Computed values

crystal, symmetry, theory, a-axis lattice constant [angstrom], cell length c [angstrom]
GeSb2Se4, R3m, rev-vdW-DF2, 4.021, 38.97